DFT results

## W(NtBu)2(NMe2)2 adsorbed on Si(100)-(2×1), with one NH2 and one H on each dimer, and every NH2 on the same side of the row, coverage 0.42 × 10¹⁴ cm⁻², molecular state
RPBE-D3//r2SCAN+rVV10 results
remark: not checked against measurements
adsorbate binding energy E<sub>b</sub> (more negative = stronger binding): -0.80 eV

## an O vacancy in amorphous InGaZnO4 of low density (4.75 g/cm³), 168-atom sample no. 8
HSE results
remark: a learned potential made the glass; not checked against measurements; corrected for the glass's own relaxation; a lower path may be missing
E<sub>m</sub> (long-range, from the deepest site), q = +2: 1.37 eV

## cyclo[CH(O)CH<sub>2</sub>CH<sub>2</sub>CHCHCH<sub>2</sub>CH<sub>2</sub>CH]* → cyclo[CCH(O)CH<sub>2</sub>CH<sub>2</sub>CHCHCH<sub>2</sub>CH<sub>2</sub>]* + H* on Rh(100)
harmonic transition-state theory on optB88-vdW//rev-vdW-DF2 results
remark: the same calculation in rev-vdW-DF2 missed its lab check on barriers
log₁₀ of the forward rate constant k<sub>f</sub> (s⁻¹) at 200 °C: 12.8
log₁₀ of the forward rate constant k<sub>f</sub> (s⁻¹) at 300 °C: 12.9
log₁₀ of the forward rate constant k<sub>f</sub> (s⁻¹) at 400 °C: 12.9
log10 of the reverse rate constant in s⁻¹ at 300 °C, per site at unit coverages: 6.2

## amorphous In-Ga-Zn oxide (In:Ga:Zn = 1:2:1), Zn atom (bonded to 4 O at 1.94 to 2.08 Å) (the higher in coupling of 2 such), defect-free, quenched sample 7
HSE06 on r2SCAN geometries results
remark: such values missed their lab check; a learned potential made the glass; the sign means little, as η is near 1
⁶⁷Zn quadrupolar coupling constant C_Q: -23.1 MHz

## Ta at the Σ3 (111)[1-10] symmetric tilt grain boundary in fcc Ir, substituting for Ir on the boundary plane, one solute atom per 0.77 nm²
r²SCAN results
remark: this method missed its lab check
impurity segregation energy with respect to the substitutional position in bulk Ir (negative = attractive): -0.05 eV

## hydrogenated amorphous silicon, with 10% H (modelled as H12Si108), reaction Si-H + H2S → Si-SH + H2 of one molecule with one Si-H bond, mean over 3 typical bonds
PBE0-D3(BJ) on r2SCAN+rVV10 geometries results
remark: the same calculation in r2SCAN+rVV10 missed its lab check on reaction energies; a learned potential made the glass; some cells of the glass have a lower form
overall reaction energy from the separated molecule and glass to the reacted glass and gaseous by-product (negative if exothermic): -0.28 eV

## interstitial H near the SiO<sub>2</sub>/Si(001) interface with 1.5% in-plane biaxial compression, 1.4 Å into the amorphous SiO2 from interface 1, bonded to 1 Si at charge +1, bonded to 1 O at charge -1, Fermi level at the VBM of Si, against H2 molecules
HISS results
remark: one site in one model; its rebonding leaves an atom further out short of a bond; the H stays a proton, with its electrons on the stack's own atoms; not checked against measurements
defect formation energy E<sub>f</sub> for q = 0: 0.87 eV
defect formation energy E<sub>f</sub> for q = -1: 2.31 eV

## elementary step CH<sub>3</sub>CH<sub>2</sub>CH<sub>2</sub>* + * → CH<sub>3</sub>CHCH<sub>2</sub>* + H* on Mo<sub>5</sub>Si<sub>3</sub>(110) with Si termination
rev-vdW-DF2 results
remark: not checked against measurements
reaction energy E<sub>rxn</sub>, non-interacting separate adsorbates: -0.38 eV

## transition state in the aqueous oxidation of the Ge-H bond of Ge(GeH3)3-H (a cluster model of germanium) by ClO⁻, 3 further explicit waters, etchant at 1 mol/L, one-step oxidation; at this point: Ge-O forms, H-O forms, Ge-H breaks and O-Cl breaks
B3LYP-D4/C-PCM results
germanium–hydrogen separation along the bond to the leaving group: 1.636 angstrom
magnitude of the unstable-mode frequency: 623 cm^-1
interatomic distance r(Ge-O) for the developing bond: 2.982 angstrom
angle of the bond being formed to the leaving-group bond: 1 °

## monoclinic ZrO<sub>2</sub> in P2<sub>1</sub>/c, La-Y pair (La<sub>Zr</sub>–Y<sub>Zr</sub>), charge 0, atom: O with 2 Zr at 2.00 to 2.12 Å and 1 La at 2.23 Å, 2.2 Å from the defect
PBEsol ΔSCF on r2SCAN geometries results
remark: such values missed their lab check
O 1s XPS chemical shift vs. the equivalent site in the defect-free crystal: -0.26 eV
O 1s core-level binding energy shift relative to the average over O sites in the perfect crystal: -0.48 eV

## the reaction Al(CH3)2(Cp)* → Al(CH3)(Cp)* + CH3* on Al-terminated Ni2Al3(10-11)
rev-vdW-DF2 results
remark: this method missed its lab check
transition-state energy referenced to the vapour-phase reactant: -1.35 eV

## Te-doped BAs (F-43m, 6.25% of As sites substituted, 2.3×10²¹ cm⁻³), neutral dopants on a regular lattice, r2SCAN cell of the dopant-free crystal, SOC off
TASK on r2SCAN geometries results
remark: not checked against measurements
Fermi energy referenced to the CBM (RBA, dopant-free host, same electron density): 0.464 eV
Fermi-level density of states N(E<sub>F</sub>) for the same number of electrons in rigid host bands: 8.9e+21 per eV per cm³